With r2SCAN, we obtain for copper on the gallium sublattice at a threading edge dislocation with b = 1/3⟨11-20⟩ in GaN (space group P63mc) (Burgers vector 1/3⟨11-20⟩, line along [0001], glide plane (1-100), core structure: 5/7 ring, one defect per 10.4 Å of line) a shortest interatomic distance to Cu at the core in charge state 0 of 1.91 Å, a Löwdin charge on Cu at the dislocation core in charge state 0 of 0.97 e, a distance from the dislocation core center to the most stable site, q = 0 of 1.4 Å and an excess Voronoi volume of its most stable site in the clean dislocation core, for charge state 0 of 13.2 %.